Within r²SCAN + harmonic transition-state theory, helium hopping between interstitial positions in OsAl in Pm-3m, no. 221 (remark: not checked against measurements; most of the impurity would be trapped at vacancies, so a measured diffusivity would be lower) is found to have a log10 of the diffusivity in m²/s (100 °C) of -15.5, a log10 of the diffusivity in m²/s (400 °C) of -11.4, a log10 of the diffusivity in m²/s (800 °C) of -9.5, an activation energy of diffusion (Arrhenius slope at 400 °C) of 0.68 eV and a log10 of the diffusion prefactor D0 in m²/s (400 °C) of -6.3.
Boron hopping between interstitial positions in Ti2N in P4_2/mnm, no. 136 (direction of minimum diffusivity, lying in the (001) plane) was studied in PBEsol + harmonic transition-state theory on rescaled r²SCAN geometries and vibrations (remark: not checked against measurements; one saddle of the network is mostly a move of host atoms, with an assumed prefactor), where its log10 of the diffusivity in m²/s (100 °C) equals -44.8, its log10 of the diffusivity in m²/s (400 °C) equals -27.9, its log10 of the diffusivity in m²/s (800 °C) equals -20.2, its activation energy of diffusion (Arrhenius slope at 400 °C) equals 2.79 eV and its log10 of the diffusion prefactor D0 in m²/s (400 °C) equals -7.0.
Within r²SCAN + harmonic transition-state theory, nitrogen hopping between interstitial positions in NbC in Fm-3m, no. 225 (remark: not checked against measurements; the barrier differs much at the rougher settings that chose the path; most of the impurity would be trapped at vacancies, so a measured diffusivity would be lower) is found to have a log10 of the diffusivity in m²/s (100 °C) of -21.3, a log10 of the diffusivity in m²/s (400 °C) of -15.2, a log10 of the diffusivity in m²/s (800 °C) of -12.4, an activation energy of diffusion (Arrhenius slope at 400 °C) of 1.01 eV and a log10 of the diffusion prefactor D0 in m²/s (400 °C) of -7.6.
Sulfur hopping between interstitial positions in W in Pm-3n, no. 223 was studied in RPBE + harmonic transition-state theory on rescaled r²SCAN geometries and vibrations (remark: not checked against measurements; most of the impurity would be trapped at vacancies, so a measured diffusivity would be lower), where its log10 of the diffusivity in m²/s (100 °C) equals -17.5, its log10 of the diffusivity in m²/s (400 °C) equals -12.4, its log10 of the diffusivity in m²/s (800 °C) equals -10.0, its activation energy of diffusion (Arrhenius slope at 400 °C) equals 0.85 eV and its log10 of the diffusion prefactor D0 in m²/s (400 °C) equals -6.0.
Within r²SCAN+rVV10 + harmonic transition-state theory on rescaled r²SCAN geometries and vibrations, sulfur hopping between interstitial positions in VSi2 in P6_222, no. 180 (migrating sulfur ejects and replaces a lattice silicon atom, in the [001] direction, where transport is slowest) (remark: not checked against measurements; an unconverged hop may be higher; most of the impurity would be trapped at vacancies, so a measured diffusivity would be lower; reaching this path from the most stable site may cost more) is found to have a log10 of the diffusivity in m²/s (100 °C) of -18.6, a log10 of the diffusivity in m²/s (400 °C) of -13.1, a log10 of the diffusivity in m²/s (800 °C) of -10.5, an activation energy of diffusion (Arrhenius slope at 400 °C) of 0.91 eV and a log10 of the diffusion prefactor D0 in m²/s (400 °C) of -6.2.
Within PBEsol + harmonic transition-state theory on rescaled r²SCAN geometries and vibrations, nitrogen hopping between interstitial positions in MoP in P-6m2, no. 187 (direction of maximum diffusivity, which lies in the (001) plane) (remark: not checked against measurements; most of the impurity would be trapped at vacancies, so a measured diffusivity would be lower) is found to have a log10 of the diffusivity in m²/s (100 °C) of -33.7, a log10 of the diffusivity in m²/s (400 °C) of -21.4, a log10 of the diffusivity in m²/s (800 °C) of -15.6, an activation energy of diffusion (Arrhenius slope at 400 °C) of 2.05 eV and a log10 of the diffusion prefactor D0 in m²/s (400 °C) of -6.0.
Within RPBE + harmonic transition-state theory on rescaled r²SCAN geometries and vibrations, iodine hopping between interstitial positions in IrO2 in P4_2/mnm, no. 136 (parallel to [001], where diffusion is fastest) (remark: not checked against measurements; the small cell strains the interstitial, raising its energy; in at least one functional the barrier is too small to resolve; most of the impurity would be trapped at vacancies, so a measured diffusivity would be lower; reaching this path from the most stable site may cost more) is found to have a log10 of the diffusivity in m²/s (100 °C) of -12.1, a log10 of the diffusivity in m²/s (400 °C) of -9.8, a log10 of the diffusivity in m²/s (800 °C) of -8.8, an activation energy of diffusion (Arrhenius slope at 400 °C) of 0.38 eV and a log10 of the diffusion prefactor D0 in m²/s (400 °C) of -7.0.
Within PBEsol + harmonic transition-state theory on rescaled r²SCAN geometries and vibrations, an extra Cl atom in amorphous Ta75Si25 (mean over cells, no tunneling) (remark: not checked against measurements; a most stable site has a host atom moved to another place, and a lower one may have been missed; the glass itself settled at a site, which makes this unsure; for H in metallic glasses such barriers are mostly above the measured ones; a learned potential made the glass; may be off by several orders of magnitude) is found to have a log10 of the diffusivity in m²/s (25 °C) of -46.0, a log10 of the diffusivity in m²/s (100 °C) of -38.1 and a log10 of the diffusivity in m²/s (400 °C) of -24.0.
Within RPBE + harmonic transition-state theory on rescaled r²SCAN geometries and vibrations, fluorine hopping between interstitial positions in Ta2AlC in P6_3/mmc, no. 194 (direction of maximum diffusivity, which lies in the (001) plane) (remark: not checked against measurements; one saddle of the network is mostly a move of host atoms, with an assumed prefactor) is found to have a log10 of the diffusivity in m²/s (100 °C) of -25.1, a log10 of the diffusivity in m²/s (400 °C) of -16.8, a log10 of the diffusivity in m²/s (800 °C) of -12.9, an activation energy of diffusion (Arrhenius slope at 400 °C) of 1.38 eV and a log10 of the diffusion prefactor D0 in m²/s (400 °C) of -6.4.
Within PBEsol + harmonic transition-state theory on rescaled r²SCAN geometries and vibrations, chlorine hopping between interstitial positions in Pd2Si in P-62m, no. 189 (Cl takes an Pd lattice site and ejects that atom along the path, minimum over directions, near-isotropic) (remark: not checked against measurements; the whole cell distorts at a saddle, so it may depend much on the cell's size; the small cell strains the saddle, raising its energy; the barrier within one plane is at rougher settings; one hop wasn't confirmed by a DFT saddle, so a barrier may be higher; a lower path may have been missed) is found to have a log10 of the diffusivity in m²/s (100 °C) of -37.4, a log10 of the diffusivity in m²/s (400 °C) of -23.7, a log10 of the diffusivity in m²/s (800 °C) of -17.3, an activation energy of diffusion (Arrhenius slope at 400 °C) of 2.28 eV and a log10 of the diffusion prefactor D0 in m²/s (400 °C) of -6.6.
Iodine hopping between interstitial positions in RuAl in Pm-3m, no. 221 (in its equilibrium configuration I kicks out a host Al atom and occupies its site) was studied in RPBE + harmonic transition-state theory on rescaled r²SCAN geometries and vibrations (remark: not checked against measurements; the lowest interstitial has a host atom off its site, which may take a high barrier to reach; the small cell strains the interstitial, raising its energy; the small cell strains the saddle, raising its energy; most of the impurity would be trapped at vacancies, so a measured diffusivity would be lower; reaching this path from the most stable site may cost more), where its log10 of the diffusivity in m²/s (100 °C) equals -26.3, its log10 of the diffusivity in m²/s (400 °C) equals -17.6, its log10 of the diffusivity in m²/s (800 °C) equals -13.7, its activation energy of diffusion (Arrhenius slope at 400 °C) equals 1.42 eV and its log10 of the diffusion prefactor D0 in m²/s (400 °C) equals -7.0.
Within PBEsol + harmonic transition-state theory on rescaled r²SCAN geometries and vibrations, an additional O atom in a-Ta4N5 (without quantum tunnelling, averaged across cells) (remark: not checked against measurements; a most stable site has a host atom moved to another place, and a lower one may have been missed; a lower path may have been missed; for H in metallic glasses such barriers are mostly above the measured ones; a learned potential made the glass; may be off by several orders of magnitude) is found to have a log10 of the diffusivity in m²/s (25 °C) of -66.1, a log10 of the diffusivity in m²/s (100 °C) of -54.2 and a log10 of the diffusivity in m²/s (400 °C) of -33.0.